Simulation summary

Task: estimate the r²SCAN result for a (311)-oriented surface of spinel CuTi2S4.
Answer: surface energy γ 0.68 J/m^2

Task: estimate the r²SCAN result for a (100)-oriented surface of Ba2OBr2 (Ibam).
Answer: surface energy γ 0.34 J/m^2

Task: estimate the r²SCAN result for a (001)-oriented surface of Sc2CoGe2 (C2/m).
Answer: surface energy γ 1.38 J/m^2

Task: estimate the r²SCAN result for a (11-23)-oriented surface of Rh2Pb3 (R-3c).
Answer: surface energy γ 0.58 J/m^2

Q: What does r²SCAN give for the (110) surface of Ag3(SeO4)F (P-43m)?
A: The surface energy γ is 0.36 J/m^2.

Q: What does r²SCAN+rVV10 give for a (10-10)-oriented surface of HfMoP (P-62m)?
A: The surface energy γ is 2.68 J/m^2.

Task: estimate the r²SCAN+rVV10 result for the (010) surface of CsLuCdTe3 (Cmcm) (remark: may be polar).
Answer: surface energy γ 0.63 J/m^2

Q: What does r²SCAN give for a (11-23)-oriented surface of Sc2Fe3Al (P6_3/mmc)?
A: The surface energy γ is 1.92 J/m^2.

Task: estimate the r²SCAN result for the (10-11) surface of Ni2Ga (P63/mmc) (no spin).
Answer: surface energy γ 1.98 J/m^2

Q: What does r²SCAN give for a (0001)-oriented surface of MnPtAl (P6_3/mmc)?
A: The surface energy γ is 1.45 J/m^2.

Task: estimate the r²SCAN result for a (010)-oriented surface of CrIrO4 (Cmmm).
Answer: surface energy γ 1.20 J/m^2

Task: estimate the r²SCAN result for a (131)-oriented surface of Y3Au4Zn2 (Amm2).
Answer: surface energy γ 1.11 J/m^2

Q: What does r²SCAN give for a (111)-oriented surface of CuAlCr4S8 (F-43m) (remark: may be polar)?
A: The surface energy γ is 0.94 J/m^2.

Task: estimate the r²SCAN result for a (11-24)-oriented surface of EuZnSi (P6_3/mmc).
Answer: surface energy γ 1.09 J/m^2

Q: What does r²SCAN give for a (021)-oriented surface of BiGaO4 (P2/c) (remark: may be polar)?
A: The surface energy γ is 1.22 J/m^2.

Q: What does r²SCAN give for the (102) surface of Ag2GaAlS4 (I-4)?
A: The surface energy γ is 0.57 J/m^2.

Task: estimate the r²SCAN result for the (110) surface of Ag2PbGeS4 (Ama2).
Answer: surface energy γ 0.34 J/m^2

Q: What does r²SCAN give for the (11-2) surface of Al2TeSe2 (Cc)?
A: The surface energy γ is 0.35 J/m^2.

Task: estimate the r²SCAN+rVV10 result for a (103)-oriented surface of ZnSiBi2 (I-42d).
Answer: surface energy γ 0.64 J/m^2

Q: What does r²SCAN give for the (01-12) surface of ThSc2 (R-3m)?
A: The surface energy γ is 1.25 J/m^2.

Task: estimate the r²SCAN result for the (0001) surface of NaCaBr3 (R-3).
Answer: surface energy γ 0.10 J/m^2

Task: estimate the r²SCAN+rVV10 result for a (100)-oriented surface of Ca3PBr3 (Pm-3m).
Answer: surface energy γ 0.44 J/m^2

Q: What does r²SCAN+rVV10 give for a (010)-oriented surface of ScGeSe3 (Cmc2_1)?
A: The surface energy γ is 0.14 J/m^2.

Task: estimate the r²SCAN result for a (110)-oriented surface of SrCa2Ti2O7 (I4/mmm) (remark: may be polar).
Answer: surface energy γ 3.17 J/m^2

Task: estimate the r²SCAN result for a (124)-oriented surface of ScAl3N4 (Amm2).
Answer: surface energy γ 1.90 J/m^2

Task: estimate the r²SCAN+rVV10 result for a (111)-oriented surface of Li2B2S5 (Cmcm).
Answer: surface energy γ 0.22 J/m^2

Q: What does r²SCAN give for a (100)-oriented surface of Fe4Ni5 (I4/mmm)?
A: The surface energy γ is 2.47 J/m^2.

Q: What does r²SCAN+U give for the (110) surface of Ba3FeSbO7 (I4mm)?
A: The surface energy γ is 1.00 J/m^2.

Q: What does r²SCAN give for a (100)-oriented surface of V8MoCr2 (C2/m)?
A: The surface energy γ is 2.73 J/m^2.

Task: estimate the r²SCAN result for a (110)-oriented surface of cubic antiperovskite Na3OI.
Answer: surface energy γ 0.52 J/m^2

Task: estimate the r²SCAN result for the (111) surface of MoCoAs (Pnma).
Answer: surface energy γ 1.55 J/m^2

Q: What does r²SCAN give for the (041) surface of TbAgGa2 (Cmcm)?
A: The surface energy γ is 1.19 J/m^2.